{"formula": "(010)-oriented WErB4 surface", "sg": "#65", "xc": "DFT (r2SCAN)", "surface energy [J/m2]": 2.56}